First-principles data

Within RPBE, the (010) face of In$_{2}$Zr$_{3}$Te$_{6}$ [C2/m, monoclinic] (remark: relaxed again to a volume 9% larger than its try's) is found to have a *OH adsorption energy ΔE from RPBE of -1.15 eV.
PdV$_{2}$O$_{6}$ [C2/c, monoclinic] was studied in HSE, where its theoretical bandgap equals 1.95 eV.
Cu4P3Se4 [P-1] was studied in an optimally tuned hybrid (PBE-based, with a spin-orbit correction), where its theoretical E$_{g}$^dir − E$_{g}$ (optimally tuned hybrid) equals 0.26 eV.
The (10$\bar{1}$) face of Zr$_{4}$Ru$_{2}$In$_{5}$ [P2/m, monoclinic] was studied in r²SCAN, where its surface energy per unit area equals 1.13 J m-2.
Within HSE, SrCaMgSi$_{2}$O$_{7}$ [P2$_{1}$, monoclinic] is found to have a theoretical bandgap of 6.31 eV.
Within r2SCAN+rVV10, beta-zinc diphosphide [P2$_{1}$/c, monoclinic] is found to have an elongation ratio of the Wulff shape of 1.135, a flatness of the crystal's equilibrium form of 1.21, a relative area of the most exposed facet family in the Wulff construction of 44 %, a weighted surface energy γ̄ (Wulff shape) of 0.84 J m-2, a formation energy E$_{f}$ of 5 nm NPs of -0.177 eV/atom and a Wulff crystal sphericity of 0.90.
SrPbO$_{2}$ [C2/c, monoclinic] was studied in r²SCAN, where its volume equals 17.8 Å3/atom.
Nb$_{4}$InC$_{3}$ [P6$_{3}$/mmc, hexagonal] was studied in r²SCAN, where its theoretical bandgap equals 0.00 eV.
Measurements on PrScO3 (Pnma) find a band gap of 4.74 eV. Within HSE, orthorhombic praseodymium scandate (remark: 4f levels left out) is found to have a theoretical direct band gap of 6.10 eV and a theoretical electronic band gap E$_{g}$ with SOC included of 6.06 eV.
The (10-14) surface of Li3ZnGa6 [R-3m] was studied in r2SCAN+rVV10, where its surface energy per unit area equals 0.73 J m-2.
NdRbTe4 [P4/nbm, tetragonal] (gap: HSE06) was studied in the Bethe-Salpeter equation (on r2SCAN's bands), where its Bethe-Salpeter binding energy E$_{b}$ of the first singlet exciton equals 0.103 eV and its energy spacing from the lowest singlet exciton (S$_{1}$) to the first nondark one equals 103 meV.
Bi$_{4}$CdSe$_{7}$ [P$\bar{3}$m1, trigonal] was studied in r2SCAN+rVV10, where its bulk modulus B$_{0}$ equals 37 GPa.
LaAuAs$_{2}$ [Fmm2, orthorhombic] was studied in r²SCAN, where its net magnetization equals 0.00 μB per atom.
tetragonal AIS was studied in r²SCAN, where its hydrogenic donor ionization energy E$_{D}$ equals 20.7 meV, its effective donor Bohr radius a$_{D}$ equals 35.9 Å and its static permittivity ε$_{s}$ in the screened Coulomb potential of a point charge equals 9.7.
Within r²SCAN, SrPt$_{2}$InGe [P4/nmm, tetragonal] is found to have a mass per unit volume of 10.41 g/cm³, an energy above the lowest-energy combination of other phases of -13 meV/atom, a crystal binding energy relative to isolated atoms of 4.75 eV/atom and a density of states at the Fermi energy of 0.50 per eV per atom.
Within r2SCAN+rVV10, La$_{4}$Bi$_{2}$Te [I4/mmm, tetragonal] is found to have a bulk modulus B$_{0}$ of 54 GPa.
Within r²SCAN, the (001) surface of ZrGa [I41/amd] is found to have an E$_{ads}$ of CO (r2SCAN) of -1.90 eV.
Within r2SCAN+rVV10, NbGaGe [Fdd2, orthorhombic] is found to have a volume of 16.1 Å3/atom.
Y4TiN4 [R-3m] was studied in r²SCAN, where its elastic shear modulus equals 55 GPa and its Young modulus equals 144 GPa.
Within HSE, weberite-type cadmium pyroantimonate is found to have a net magnetization of 0.00 μB per atom.
PrNi2Pt3 [P6/mmm] was studied in r²SCAN, where its ΔE$_{f}$ equals -0.67 eV/atom.
Within r²SCAN, Zr$_{27}$Ti$_{26}$MoC$_{54}$ [P$\bar{1}$, triclinic] is found to have a net magnetization of 0.00 μB per atom.
Tb$_{3}$NiSi$_{2}$ [Pnma, orthorhombic] was studied in r²SCAN (remark: 4f moments left out; the magnetic order is undecided), where its net magnetization equals 0.15 μB per atom.
A neutral O vacancy in Bi2S6O21 [P-1] was studied in r²SCAN, where its change in net magnetic moment per vacancy equals 0.00 Bohr magnetons.